Calculated properties

uncharged aqueous species [Ba(C₂O₄)(H₂O)₈], tricapped trigonal prismatic, singlet, ligand bound by 1 carboxyl O; ligand, in any protonation state: oxalate | B3LYP-D4/C-PCM with no outer waters | Ba–O_carboxyl bond distance: 2.793 angstrom | minimum Ba–O(H2O) bond distance: 2.809 angstrom | max. barium–water bond length r(Ba–Ow): 3.009 angstrom